Computed values

r2SCAN meta-GGA predicts that ZrZn2Al5 (I4/mmm, no. 139) has a real part of the relative permittivity at 633 nm of -11 and an imaginary part of the dielectric function at 633 nm of 28.

r2SCAN meta-GGA predicts that MnB (manganese monoboride) (Cmcm, no. 63) has a real part of the relative permittivity at 633 nm of 2.7 and an imaginary part of the dielectric function at 633 nm of 22.

r2SCAN meta-GGA gives Ag5Ga4Sn (C2/m, no. 12) a real part of the relative permittivity at 633 nm of -32 and an imaginary part of the dielectric function at 633 nm of 19.

r2SCAN meta-GGA gives Pt2Cu2Ge (R-3m) a real part of the relative permittivity at 633 nm of -7.3 and an imaginary part of the dielectric function at 633 nm of 16.

r2SCAN meta-GGA predicts that LaNi2Ga2 (I4/mmm, no. 139) has a real part of the relative permittivity at 633 nm of -3.4 and an imaginary part of the dielectric function at 633 nm of 11.

r2SCAN meta-GGA gives Ti4Te5S (C2/m) a real part of the relative permittivity at 633 nm of 2.5 and an imaginary part of the dielectric function at 633 nm of 14.

r2SCAN meta-GGA predicts that Th2CmO6 (P-3m1, no. 164) has a real part of the relative permittivity at 633 nm of 4.2 and an imaginary part of the dielectric function at 633 nm of 1.5.

r2SCAN meta-GGA gives Mg4Ag15In (P4/mmm) a real part of the relative permittivity at 633 nm of -15 and an imaginary part of the dielectric function at 633 nm of 2.9.